First-principles data

Crystal	Space group	Case	Functional	Remark	Result
KTlAu2Te2	P-3m1	neutral missing Tl atom, 24-atom supercell	optB88-vdW	-	density of states within about 0.4 eV of the Fermi level 0.141 states/eV per atom
sodalite-type Ca4Al6O13	-	As-on-O substitution (3-fold site), 1/26 substitution	DFT-LDA	-	net spin moment of the cell 1 μB; largest spin moment on one atom 0.784 μB
CaCu2Zn2(100) surface	I4/mmm	6.2-Å-thick slab	SevenNet-0 (machine-learned potential)	-	surface energy 0.77 J/m2
Pb3S2Se	Immm	-	DFT (PBEsol)	-	theoretical smallest direct gap 0.164 eV
CdInSbS(11-20) surface	R3m	8.8-Å-thick slab	PBEsol+D3(BJ)	doubtful: it includes the strain energy of another functional's geometry	surface energy 0.55 J/m2
PtSiS(100) surface	Pca2_1	5.8-Å-thick slab	WC	-	electron affinity 4.41 eV
La3Pt2CuIn3	P-62m	(10-10) surface, 6.7 Å film	HISS	doubtful: it includes the strain energy of another functional's geometry	surface energy 1.19 J/m2
Mg2Y3In	P-3m1	(10-10) surface, 9.1 Å film	DFT (r2SCAN)	-	surface energy 1.19 J/m2
SrAgCu2Sb2(10-10) surface	P-3m1	3.8-Å-thick slab	DFT (PBEsol)	-	surface energy 0.90 J/m2
InGaTe2	P-3m1	-	HSE06+D3	-	theoretical band gap 0.97 eV
Rb2MgHF3	-	(100)-oriented film, t_film ≈ 10 Å, surface ∥ parent {100}_tet, K replacing the outermost Rb	hybrid DFT (HSE06)	-	electron affinity 0.68 eV
Zn3Se2Te	P63mc	(10-10) surface, 10.6 Å film	DFT-LDA	-	electron affinity 3.99 eV
Co4PtNi	Pmm2	-	EAM (force field)	-	lowest optical phonon at the zone centre (negative if imaginary) 63.65 cm⁻¹
Ta4MoCr	P4/mmm	neutral missing Mo atom, 24-atom simulation cell, with respect to the elemental phases	SevenNet-l3i5 (machine-learned potential)	-	formation energy 2.43 eV
Rh4PtGa5(110) surface	P4/mmm	8.3-Å-thick slab	DFT (r2SCAN)	-	surface energy 1.38 J/m2
Bi3InTe6(110) surface	Cmc2_1	9.6-Å-thick slab	DFT (PBEsol)	-	electron affinity 4.91 eV
YRh2Pt	C2/m	Co-on-Pt substitution (site 1 of 2), 1/9 substitution	DFT (PBEsol)	-	density of states within about 0.4 eV of the Fermi level 0.778 states/eV per atom; spin polarisation near the Fermi level -5.44 %; net spin moment of the cell 0.461 μB; largest spin moment on one atom 0.582 μB
BaCo2S3	Cmcm	Cl-on-S substitution (4-fold site), 1/12 substitution	DFT (r2SCAN)	-	lattice constant a 8.549 Å; lattice constant b 10.87 Å; lattice constant c 5.444 Å; mean distance from the doped site to its 4 nearest neighbours 2.490 Å; change in volume per atom 0.123 %
TaVFe	Imma	-	HISS	doubtful: it relaxed to a cell whose proportions differ from the given one's by over 8%	density of states within about 0.4 eV of the Fermi level 0.401 states/eV per atom
Al2O3	Pm	neutral missing Al atom (site 5 of 6), 30-atom supercell	DFT (PBEsol)	-	net spin moment of the cell 3 μB; largest spin moment on one atom 0.501 μB
Hf6N5(110) surface	C2/m	9.1-Å-thick slab	hybrid DFT (HSE06)	-	theoretical band gap 0.00 eV
HfSe3	P2_1/m	Y-on-Hf substitution, 1/8 substitution	r²SCAN+D3(BJ)+SOC	doubtful: it includes the strain energy of another functional's geometry	substitution energy -0.31 eV
BiVO4	C2	(100) surface, 9.5 Å film	hybrid DFT (HSE06)	-	surface energy 0.35 J/m2
LaMnO3	Pnma	neutral La vacancy, 40-atom cell	DFT (PBEsol)	-	net spin moment of the cell 29 μB; largest spin moment on one atom 3.080 μB
AlB2-type HfB2	P6/mmm	F substituting for B, 1 in 16	hybrid DFT (HSE06)	-	substitution energy 3.69 eV
MgLaPtGe2	I-4m2	-	vdW-DF3-opt2	-	density of states within about 0.4 eV of the Fermi level 0.267 states/eV per atom
Co2Ag3Cu3	R-3m	-	DFT (r2SCAN)	-	formation energy 0.25 eV/atom
Sr2MnFeO6	P4/mmm	neutral B interstitial, 40-atom cell	hybrid DFT (HSE06)	-	density of states within about 0.4 eV of the Fermi level 0.042 states/eV per atom; spin polarisation near the Fermi level 100 %; net spin moment of the cell 31 μB; largest spin moment on one atom 3.893 μB
MgMnHfSe4	Imma	In-on-Mn substitution, 1/4 substitution	B3PW91	doubtful: the moment doesn't fit the electron count, so bands are partly filled on this k-mesh	theoretical widest gap near the Fermi level 0.882 eV; theoretical gap between filled and empty levels 0.000 eV; net spin moment of the cell 5 μB; largest spin moment on one atom 4.463 μB
NiCuIn4(101) surface	P4/mmm	10.7-Å-thick slab	DFT (r2SCAN)	doubtful	density of states within about 0.2 eV of the Fermi level 0.457 states/eV per atom
Cd3HgS2Te2	R3m	P-on-Te substitution (next to 1 Cd and 3 Hg), 1/8 substitution	r²SCAN+D3(BJ)	doubtful: the moment doesn't fit the electron count, so bands are partly filled on this k-mesh	net spin moment of the cell 0.556 μB; largest spin moment on one atom 0.062 μB
ScAgGa	P6_3/mmc	-	DFT (r2SCAN)	-	formation energy -0.46 eV/atom